{"formula": "Hf2GeN", "sg": "P63/mmc", "case": "(11-20) surface, 4.8 Å film", "xc": "PET-MAD-S 1.6 (machine-learned potential)", "surface energy γ [J m⁻²]": 2.0}
{"formula": "Al2MgGeN4(100)", "sg": "I-42m, no. 121", "case": "4.5 Å thick layer", "xc": "PET-OMat-S (machine-learned potential)", "surface energy γ [J m⁻²]": 3.2}